Computed values

We ran r²SCAN+rVV10 on trigonal YRhGaSb3 (P-3m1, trigonal) and found that its theoretical band gap is 0.00 eV. When tetragonal VO(NO3)2 (P4/ncc, tetragonal) is calculated with r²SCAN+U+rVV10, the theoretical band gap is 1.36 eV. We ran GW (G0W0@HSE06) on orthorhombic ScGeSeF5 (Imma, orthorhombic) and found that its theoretical band gap is 4.60 eV. We ran G0W0 with spin-orbit coupling on Tl2MgSnTe4 (P4/nbm) and found that its theoretical band gap is 0.61 eV. We ran r²SCAN+U on tetragonal NiAs2O6 (P42/mnm, tetragonal) and found that its theoretical band gap is 1.18 eV. We ran r²SCAN on Y3WN5 (P21/m) and found that its theoretical band gap is 1.74 eV. When monoclinic CuZnV2O6 (C2, monoclinic) is calculated with r²SCAN+U, the theoretical band gap is 0.78 eV. We ran HSE on trigonal MnZrN2 (P3m1, trigonal) and found that its theoretical band gap is 2.09 eV. We ran r²SCAN+U on triclinic Au5VO4 (P-1, triclinic) and found that its theoretical band gap is 0.00 eV. We ran r²SCAN+U on rhombohedral CuFeSc2O5 (R3m, rhombohedral) and found that its theoretical band gap is 1.42 eV. When FeCoB (P4/mbm) is calculated with revTPSS, the theoretical band gap is 0.00 eV. We ran r²SCAN+rVV10 on monoclinic Ge2S4F (P2, monoclinic) and found that its theoretical band gap is 1.51 eV. When orthorhombic BaAgZnO3 (Cmc21, orthorhombic) is calculated with r²SCAN, the theoretical band gap is 0.00 eV. When cubic TiFe2 (Fd-3m, cubic) is calculated with GGA-PBEsol, the theoretical band gap is 0.00 eV. When cubic CrSeBr (F-43m, cubic) is calculated with HSE, the theoretical band gap is 2.08 eV. We ran r²SCAN on orthorhombic FeAl2Ge (Immm, orthorhombic) and found that its theoretical band gap is 0.00 eV. When orthorhombic ZnGe2(NH3)2(CH3)2S4 (I212121, orthorhombic) is calculated with HSE, the theoretical band gap is 4.07 eV. When monoclinic CuNiCoFeO4 (Cm, monoclinic) is calculated with r²SCAN+U, the theoretical band gap is 1.21 eV. We ran vdW-DF-cx on orthorhombic GaSe (Pnnm, orthorhombic) and found that its theoretical band gap is 0.93 eV. In experiments on GaSe (ε), the band gap is 2.0 eV (298 K, direct). We ran HSE on tetragonal BaC2 (I4/mmm) and found that its theoretical band gap is 2.87 eV. When triclinic Cu3Nb2N3S (P1, triclinic) (no spin) is calculated with r²SCAN+rVV10, the theoretical band gap is 0.00 eV. We ran r²SCAN on triclinic PdB3 (P1, triclinic) and found that its theoretical band gap is 0.00 eV. When orthorhombic YZrIrO6 (Pca21, orthorhombic) is calculated with r²SCAN, the theoretical band gap is 0.41 eV. When orthorhombic Nb5B3 (Amm2, orthorhombic) is calculated with r²SCAN, the theoretical band gap is 0.00 eV. We ran GW (G0W0@HSE06) on tetragonal Cr3W2O15 (I-4, tetragonal) (start: HSE06) and found that its theoretical band gap is 4.54 eV. We ran HSE on orthorhombic AgCuFeAlTe4 (Pmm2, orthorhombic) and found that its theoretical band gap is 0.86 eV. When trigonal BaSr3Ag4Bi4 (P-3m1, trigonal) is calculated with r²SCAN+rVV10, the theoretical band gap is 0.00 eV. We ran rev-vdW-DF2 on BiPaCl8 (Pnma) and found that its theoretical band gap is 2.16 eV. When Ba2Au(PO4)2 (C2/m) is calculated with HSE, the theoretical band gap is 2.37 eV. We ran r²SCAN on tetragonal HfNbFeC (I4mm, tetragonal) and found that its theoretical band gap is 0.00 eV. We ran r²SCAN+U+rVV10 on TiF4 (I4/mmm) and found that its theoretical band gap is 3.65 eV. When orthorhombic Fe3Cu2ZnAl4 (Pmmm, orthorhombic) is calculated with r²SCAN, the theoretical band gap is 0.00 eV.